crystal, space group, case, method, remark, result
Ga4Al2P3As3, P-4m2, -, GFN1-xTB (tight binding), -, elastic stiffness c44 39.74 GPa; Poisson's ratio νH in the Hill approximation 0.265; HV (empirical estimate) 4.915 GPa
MnIr4 (001) surface, I4/m, 7.6 Å thin film, DFT (r2SCAN), not the ground state, density of electronic states g(E) within roughly 0.2 eV on either side of the Fermi level 1.035 states/eV per atom; spin polarization around the Fermi energy 14.97 %; largest local spin magnetic moment μ_spin 4.278 Bohr magnetons
Co2PtNi2, -, "(10-11) surface slab, ~9 Å thick, indexed on the ordered crystal's axes, outermost Co replaced by Fe", DFT (r2SCAN), -, density of electronic states g(E) within roughly 0.2 eV on either side of the Fermi level 0.946 states/eV per atom; spin polarization around the Fermi energy -66.01 %; largest local spin magnetic moment μ_spin 3.184 Bohr magnetons
InGaAl3N5, Cm, "C_N center (next to 2 Al, 1 Ga and 1 In), site fraction 1/15", BLYP, doubtful, calculated energy of the lowest unoccupied state relative to the highest occupied state 0.123 eV
MgHfZn2, Fm-3m, "Au_Zn center, site fraction 1/16", GAM, doubtful: it includes the strain energy of another functional's geometry, ΔE_sub -0.50 eV
GaAl3Sb4, Cm, -, DFT (r2SCAN), -, volume 29.4 Å³ per atom
tetragonal PbTiO3, P4mm, "Lu substituting for Ti, 1 in 8", hybrid DFT (HSE06), doubtful: it includes the strain energy of another functional's geometry, ΔE_sub 2.07 eV
URuB4, Cmmm, "(010) surface, 9.3 Å film", hybrid DFT (HSE06), doubtful: it includes the strain energy of another functional's geometry, γ_surf 3.05 J m-2
Cs2InBiI6, R3, -, DFT (r2SCAN), doubtful, directional harmonic mean hole mass ⟨1/mh*⟩⁻¹ 0.090 mₑ
RbKC2, Pnma, -, DFT-PBEsol, without LO-TO splitting, highest phonon wavenumber at q = 0 (without LO–TO splitting) 1838 cm^-1
Y3Rh2AuIn3, P31m, "V_Rh[0] center, 27-atom cell, chemical potentials of the pure elements", rVV10, doubtful: it includes the strain energy of another functional's geometry, energy of formation 1.72 eV
Sc4Rh2PtGa, R-3m, "V_Ga[0] center, 32-atom supercell", DFT (r2SCAN), -, density of electronic states g(E) within roughly 0.4 eV on either side of the Fermi level 0.511 states/eV per atom
MgV4S8 (001) surface, F-43m, 9.7 Å thin film, HISS, "doubtful: the cells may be in different spin or electronic states, so their differences needn't come from the stated change", electron affinity (EA) 5.50 eV
InAlSb2, Cm, "(010) surface, 5.6 Å film", r2SCAN+D3(BJ), doubtful, density of electronic states g(E) within roughly 0.2 eV on either side of the Fermi level 0.358 states/eV per atom
TaRh2 (001) surface, Pnma, 12.3 Å thin film, r2SCAN+SOC, -, work function Φ 4.24 eV
YGaF6, Fm-3m, -, HISS, -, calculated Eg 10.20 eV
Hf2TaS5Te, P3m1, "Se substituting for S (site 4 of 5), 1 in 20", DFT (r2SCAN), doubtful: it includes the strain energy of another functional's geometry, ΔE_sub 0.46 eV
Ti3Sn (100) surface, I4/mmm, 6.0 Å thin film, DFT (r2SCAN), -, γ_surf 1.75 J m-2
Nb5Pd4As4 (110) surface, I4/m, 7.4 Å thin film, DFT-PBEsol, -, density of electronic states g(E) within roughly 0.2 eV on either side of the Fermi level 0.459 states/eV per atom
Cs2PbCd2Se4, C2/m, -, hybrid DFT (HSE06), -, volume 33.7 Å³ per atom
BaNiCu2, R3m, -, DFT (r2SCAN), -, density of electronic states g(E) within roughly 0.2 eV on either side of the Fermi level 0.547 states/eV per atom; mean Fermi speed 4.954 10⁵ m/s
AuCu6Sn5, P-6m2, "Mn_Cu center (site 1 of 3), site fraction 1/18", r2SCAN+rVV10, -, ΔE_sub 0.13 eV
LaY2Cu, P4/mmm, "(110) surface, 9.9 Å film", DFT (r2SCAN), -, calculated Eg 0.00 eV
NiSe, -, "(0001) surface slab, ~8 Å thick, outermost Se replaced by S", DFT-PBEsol, -, work function Φ 5.11 eV